Computed values

Q: What does AMSET (on HSE06's bands) give for Y2CS (space group P63/mmc) (wavelength: 850, thickness: 600, diameter: 5, bias: 1.2, gap: HSE06, bands: hse06, electron mobility: 120) (remark: with an input set by hand)?
A: The hole mobility in the photodiode is 108.2 cm2/V·s.